DFT results

Sc3GaO (Pm-3m, No. 221) by AM05 => density of states within about 0.2 eV of the Fermi level 0.582 states/eV per atom
InAl3N3Sb (P3m1, No. 156) by TM => density of states within about 0.2 eV of the Fermi level 0.128 states/eV per atom